wurtzite GaN with Ca on 8.33% of the cation sites and Hf on 8.33% of the cation sites, stress-free, one quasi-random Ga40Ca4Hf4N48 cell
functional: HSE06
remark: this method missed its lab check
theoretical energy band gap (counting any defect levels): 2.9 eV

Ir_i in amorphous W36Si14N50, atom relaxed after insertion at the largest voids, unweighted mean over sites
functional: RPBE on r2SCAN geometries
remark: the same calculation in r2SCAN missed its lab check; a learned potential made the glass; other atoms move most in some hops; the glass settled further at some sites; single hops understate the barrier to diffusion
lowest single-hop migration barrier: 1.22 eV
E_sol at the saddle point of the easiest hop, referenced to bulk Ir: 1.91 eV

bare (111) face of copper, HfCl4 adsorbed on a full inhibitor layer of 1,2,4-triazole (bound by triazole → C2H2N3* + ½ H2; 5.4 per nm²), less one molecule per cell,, cell footprint 1.48 nm², gas pressure set to 10 Pa
functional: transition-state theory on optB88-vdW//r2SCAN+rVV10
remark: not checked against measurements; the inhibitors move aside, over an unknown barrier; with estimated vibrations
lg θeq for molecular adsorption at 250 °C, with no reactions considered: 0.0

OH-terminated amorphous SiO2 (4.1 OH nm⁻²), band of the O-H stretch of weakly hydrogen-bonded OH bonded to Si (the higher in wavenumber of 2 such; one mode per cell) at the reacting site before the step O-H* + O-MoCl4* → (O)2MoCl3* + HCl (earlier: MoCl5 binds at O-H and loses Cl as HCl), A_cell = 1.5 nm²
functional: r2SCAN+rVV10
remark: one small patch, and a learned potential made the glass
average length of the bonds undergoing the stretching vibration: 0.964 Å
Cartesian force constant of the bonded pair projected onto the bond axis: 47.9 eV/Å²
d(H···Cl): 2.46 Å

cyclo[CH2CH2CH2CHCH] adsorbed on W(110)
functional: optB88-vdW//rev-vdW-DF2
remark: the same calculation in rev-vdW-DF2 missed its lab check
surface binding energy of the adsorbate, Eb (negative if bound): -1.79 eV
E_form using CH4 gas and H2 gas as references: 3.01 eV

Zr(NMe2)4 adsorbed on Ge(100)-(2×1), with one Cl on each dimer atom, adsorbed without dissociation, 0.78/nm²
functional: r2SCAN+rVV10
remark: not checked against measurements; the gap nearly closes, so it's sensitive to the cell and method; at best metastable, as a reacted form is lower in r2SCAN+rVV10
adsorption energy, negative when adsorption is favourable: -0.66 eV

an isolated pair of neutral Ti atoms, lowest electronic state found, relative to the separate atoms
functional: scalar-relativistic ωB97M-V
remark: not checked against measurements
pair interaction energy at an interatomic distance of 1.8 Å: -0.014 eV

ZnInGaO4 (indium gallium zinc oxide) (#160), Nb-on-In substitution (Nb_In)
functional: r2SCAN
Bader charge of the Nb atom in charge state +2: 2.92 e

amorphous TiO2, reaction Ti-O + H2 → Ti-H + H-O of one molecule with one Ti-O bond, at one 1.92 Å bond picked as typical, with the attacked Ti bonded to 6 O, and the leaving O to 3 Ti at angles of 102° and 160° to the bond
functional: r2SCAN+rVV10
remark: barely checked against measurements; a learned potential made the glass; probably about 0.2 eV too low, to judge by coupled cluster on molecules; the search is unsure in glasses with a metal; reducing the cations instead may be far more favourable; the attacked bond doesn't fully break
ΔE‡ (relative to the separated gas molecule and glass): 2.17 eV
barrier to reaction from the molecule's energetically most favourable state beside the bond: 1.83 eV

Al(Me-amd)(CH3) adsorbed on Al-terminated θ-CuAl2(001), Me-amd: N,N'-dimethylacetamidinate
functional: optB88-vdW//rev-vdW-DF2
remark: the same calculation in rev-vdW-DF2 missed its lab check
formation energy relative to Al(s), CH4(g), NH3(g) and H2(g): 2.13 eV

isolated neutral Ni–Sr diatomic system, lowest of the calculated electronic states
functional: scalar-relativistic r2SCAN
highest occupied molecular orbital (HOMO) energy at r = 0.25 Å: -3.69 eV
highest occupied molecular orbital (HOMO) energy at r = 0.3 Å: -4.37 eV
highest occupied molecular orbital (HOMO) energy at r = 0.35 Å: -5.10 eV
highest occupied molecular orbital (HOMO) energy at r = 0.4 Å: -5.32 eV
highest occupied molecular orbital (HOMO) energy at r = 0.45 Å: -3.76 eV
highest occupied molecular orbital (HOMO) energy at r = 0.5 Å: -3.86 eV

bare CoSi2(111) slab whose topmost trilayer is Si–Co–Si, Cl atom (in CH3Cl2Si; bonded to Si) of reacted SiMeCl3 (split into CH3Cl2Si (on Co and Si) and Cl (on Co and Si)), adsorbate coverage of 0.91 per nm²
functional: RPBE ΔSCF on r2SCAN+rVV10 geometries
remark: not checked against measurements; other products may be lower
core-level Cl 2p3/2 binding-energy shift (relative to Cl bonded to Si in gaseous SiMeCl3, after adding the adsorbate-free surface's work function): -2.30 eV